We ran PBEsol on In3BN2P2 (space group P-4m2) and found that its heat of formation is 0.0 eV/atom.

We ran HSE06 on In4CuNi (space group I422) (remark: doubtful: it includes the strain energy of another functional's geometry) and found that its heat of formation is -0.1 eV/atom.

We ran SevenNet-l3i5 (machine-learned potential) on ZnCoHf (space group Cmcm) (uniaxial strain ε = +0.75% along [100]) and found that its average volume per atom is 15 Å³ per atom.

We ran DD-RSH-CAM on Ba3Se2Te (space group P-3m1) and found that its calculated direct gap E_g,dir is 3.216 eV.

We ran HSE06 on Al2PN (space group P4/mmm) and found that its average volume per atom is 12 Å³ per atom.

We ran PBEsol on TaMo3 (space group P4/nmm) and found that its average volume per atom is 16 Å³ per atom.

When MnAg2AuS4 (space group I-42m) (+1% biaxial strain in the (001) plane) is calculated with PBEsol, the average volume per atom is 20 Å³ per atom.

When Cu3Ge (space group Pm-3m) is calculated with PBEsol, the heat of formation is 0.0 eV/atom.

We ran SOGGA on ZnPt2Zr (space group Fm-3m) and found that its DOS near E_F (about ±0.2 eV) is 0.499 states/eV per atom, its ⟨v_F⟩ is 6.627 10⁵ m/s, its isotropically averaged Drude plasma energy is 5.912 eV and its direction-averaged ρλ is 9.517 10⁻¹⁶ Ω m².

We ran PBEsol+SOC on NiCoSe2 (space group R-3m) and found that its DOS near E_F (about ±0.2 eV) is 0.942 states/eV per atom, its maximum site-projected spin moment is 0.542 μB and its largest single-atom μ_orb (magnitude) is 0.153 μB.

We ran r2SCAN on SrBaK2I6 (space group R3) (-0.5% biaxial strain parallel to (0001)) and found that its average volume per atom is 50 Å³ per atom.

When Ca5B3O9F (space group Cm) (uniaxial strain ε = +0.75% along [010]) is calculated with r²SCAN+D3(BJ), the calculated band gap is 4.9 eV.

We ran PBEsol on AlLaSn (space group P63/mmc) and found that its Voigt–Reuss–Hill shear modulus is 41.12 GPa, its Young's modulus E in the Hill approximation is 102.2 GPa, its elastic constant C11 is 128.4 GPa, its elastic constant C12 is 55.97 GPa, its elastic constant C13 is 42.28 GPa and its elastic constant C33 is 80.40 GPa.

When Mg3BN3 (space group P4/mmm) is calculated with r²SCAN0, the calculated direct gap E_g,dir is 2.524 eV.

When Ba2AlNbO6 (space group Fm-3m) is calculated with WC, the calculated band gap is 3.0 eV.

When LiNaTeO4 (space group I-4) (uniaxial strain ε = +1.6% along [110]) is calculated with r2SCAN (remark: without LO-TO splitting), the highest Γ-point phonon frequency is 795 cm-1.